First-principles data

tetragonal ordered Sc₀.₅Al₀.₅N in P4/mmm by GW (G0W0 from LDA) → calculated minimum direct band gap 1.815 eV